{"compound": "InP", "system": "Sb hopping between interstitial positions, triply positive", "method": "DFT-r2SCAN", "migration energy Em for 3D transport [eV]": 0.83}
{"compound": "ordered crystalline ZnGaInO4", "space_group": "P2/m", "system": "Hf hopping between interstitial positions, net charge +4", "method": "DFT-r2SCAN", "remark": "In r2SCAN a form with the displaced host atom further from the guest, or the host further rearranged, lies up to 0.9 eV below the lowest compact form", "migration energy along [0 1 0] [eV]": 1.52, "upper-bound migration barrier for 2D percolation within the (0 0 1) plane [eV]": 2.14, "activation barrier for 3D migration (upper bound) [eV]": 2.29}
{"compound": "polar orthorhombic HfO2", "system": "Co hopping between interstitial positions, net charge 0, unpaired electrons: 1", "method": "CCSD(T) embedded in RPA+", "remark": "The program warned of embedding_open_shell_cut; this method missed its lab check", "migration energy along the [0 0 1] direction [eV]": 1.58}
{"compound": "corundum Al2O3", "space_group": "R-3c", "system": "Be hopping between interstitial positions, doubly positive", "method": "DFT-HSE06", "migration barrier for 3D percolation [eV]": 1.68}
{"compound": "3C-SiC", "system": "K hopping between interstitial positions, singly positive, unpaired electrons: 2", "method": "DFT-r2SCAN", "remark": "If the spin changes on the way, to 0 unpaired electrons, the barrier in r2SCAN could be as low as 1.42 eV; If the spin changes on the way, to 0 unpaired electrons, the barrier in HSE06 could be as low as 1.24 eV; this method missed its lab check", "migration energy Em for 3D transport [eV]": 1.58}
{"compound": "ZnO", "system": "P hopping between interstitial positions, net charge +5", "method": "DFT-HSE06", "remark": "r2SCAN's barrier changed by +0.45 eV from the smaller supercell to the larger, so it may not be converged in the cell's size; In r2SCAN another form that isn't compact lies up to 0.2 eV below the one that the barrier counts from", "migration barrier for 3D percolation [eV]": 2.83}
{"compound": "BN", "system": "Ru migration by the interstitial mechanism, zinc-blende, charge +2", "method": "DFT-HSE06", "remark": "this method missed its lab check", "migration energy Em for 3D transport [eV]": 3.87}
{"compound": "α-quartz SiO2", "space_group": "P3_221", "system": "Pt hopping between interstitial positions, doubly positive", "method": "DFT-r2SCAN", "migration energy along [0 0 1] [eV]": 0.72, "activation barrier for 3D migration (upper bound) [eV]": 1.96}
{"compound": "β-Si3N4", "space_group": "P6_3/m", "system": "S hopping between interstitial positions, doubly negative", "method": "DFT-r2SCAN", "migration energy along [0 0 1] [eV]": 0.10}
{"compound": "GaP", "system": "W hopping between interstitial positions, net charge 0", "method": "DFT-HSE06", "remark": "If the spin changes on the way, to 2 unpaired electrons, the barrier in r2SCAN in the smaller cell could be as low as 2.00 eV; If the spin changes on the way, to 4 unpaired electrons, the barrier in r2SCAN could be as low as 1.76 eV; If the spin changes on the way, to 4 unpaired electrons, the barrier in HSE06 could be as low as 1.84 eV", "migration energy Em for 3D transport [eV]": 2.35}
{"compound": "AlAs", "system": "vacancy-assisted diffusion of substitutional In on Al sites, triply negative", "method": "DFT-r2SCAN", "migration barrier for 3D percolation [eV]": 1.94, "energy at the top of the highest solute-atom jump [eV]": 1.54}
{"compound": "PaCoAgO4", "space_group": "Imma", "system": "Ag hopping between interstitial positions, ion charge: 1, path: the easiest", "method": "r2SCAN+U on a learned potential's paths", "diffusion energy barrier [eV]": 0.09}